DFT results

bare Ta(110), O atom (in OH; bonded to H, and to 3 Ta of the surface; one of 2 alike) of reacted H2O2 (split into 2 × OH (on Ta)), coverage 0.81 per nm² by r²SCAN on r²SCAN+rVV10 geometries (remark: other products may be lower) => ground-state QTAIM charge of O -1.39 e, Bader charge of O with the core hole (hole charge included) -0.98 e, change in adsorbate Bader electron population from the ground state to the core-hole state (overestimates electron transfer) 0.44, spread of the O 1s initial-state shifts across like atoms (highest minus lowest) 0.05 eV
pristine monoclinic ZrO2(-111), surface O atom (bonded to 2 Zr, and to Si of the adsorbate; 0.1 Å above the adsorbate-free surface's top heavy atom) beside intact adsorbed SiH2Cl2, coverage = 0.75/nm2 by r²SCAN on r²SCAN+rVV10 geometries (remark: at best metastable, as a reacted form is lower) => ground-state QTAIM charge of O -1.49 e, Bader charge of O with the core hole (hole charge included) -0.89 e